Computed values

Within r2SCAN+rVV10, a gain peak (mostly the umbrella of CH3 bonded to N) in the infrared difference spectrum (after less before, reacting groups only, field normal to the surface, 20 cm-1 line width) of the step SiMe3(NMe2) → SiMe3* + NMe2* on bare Si(100), with buckled dimers (p(2×2)) (1.2 nm² cell) (remark: not checked against measurements; this method's intensities are noisy on Si and Ge, and weak ones by twofold or more; the product may have lower forms) is found to have an integrated absorption intensity A gained per cell, as for one IR line of equal height of 5.7 km/mol.
A gain peak (mostly the C-H stretch of CH bonded to two C and Ru; the higher in wavenumber of 2 such) in the infrared difference spectrum (after less before, reacting groups only, field normal to the surface, 20 cm-1 line width) of the step O-H* + Ru(EtCp)(dmpd) → O-Ru(EtCp)* + Hdmpd (dmpd = 2,4-dimethylpentadienyl) on α-cristobalite SiO2(101) with 4.9 single silanols per nm² (1.6 nm² cell) was studied in r2SCAN+rVV10 (remark: not checked against measurements; the product may have lower forms), where its integrated absorption intensity A gained per cell, as for one IR line of equal height equals 1.2 km/mol.